## Tl<sub>3</sub>LaO<sub>6</sub> (10-2) (space group No. 11)
DFT-r2SCAN results
remark: may be polar
surface formation energy: 0.92 J m⁻²

## Ca<sub>4</sub>Bi<sub>3</sub> (space group No. 220)
r2SCAN+rVV10 results
calculated density: 5.92 g/cc
signed distance to the hull of all other phases (positive above): 0 meV/atom
crystal binding energy relative to isolated atoms: 3.39 eV/atom
DOS(E<sub>F</sub>): 0.71 per eV per atom

## Sc<sub>4</sub>Te<sub>3</sub>S<sub>2</sub> (101) (space group No. 12)
DFT-r2SCAN results
surface formation energy: 0.47 J m⁻²

## Mn3Al2Ge (space group Cmmm)
DFT-r2SCAN results
elongation of the equilibrium crystal habit: 1.09
ECS flatness: 1.09
area-averaged γ of the equilibrium crystal shape (ECS): 1.258 J m⁻²
E<sub>form</sub> (5 nm NP): -0.102 eV/atom

## Sr<sub>2</sub>OF<sub>2</sub> (space group No. 132)
r2SCAN+rVV10 results
calculated density: 3.67 g/cc
signed distance to the hull of all other phases (positive above): 260 meV/atom
crystal binding energy relative to isolated atoms: 5.23 eV/atom

## Al<sub>8</sub>Sb<sub>7</sub>N (space group No. 5)
r2SCAN+rVV10 results
magnetic moment: 0.00 Bohr magnetons per atom

## Ga<sub>2</sub>GeTe (space group No. 122), neutral V<sub>Te</sub>, Te-rich regime
r2SCAN+rVV10 results
defect formation energy: 3.33 eV

## Hg<sub>2</sub>Ga(BC<sub>4</sub>N<sub>4</sub>)<sub>3</sub>(CN)<sub>4</sub> (space group No. 156)
HSE06+D3 results
volume per atom: 17.5 Å3/atom

## Au<sub>8</sub>Sn<sub>3</sub> (space group No. 12)
r2SCAN+rVV10 results
heat of formation: -0.02 eV/atom

## U<sub>2</sub>Tc (space group No. 69)
r2SCAN+rVV10 results
volume per atom: 18.2 Å3/atom

## ScTi<sub>4</sub>N<sub>6</sub> (space group No. 63)
DFT-r2SCAN results
calculated density: 4.80 g/cc
signed distance to the hull of all other phases (positive above): 4 meV/atom
crystal binding energy relative to isolated atoms: 6.51 eV/atom
DOS(E<sub>F</sub>): 0.15 per eV per atom

## Gd3InO6 (space group R-3), (12-32) surface
DFT-r2SCAN results
surface formation energy: 1.34 J m⁻²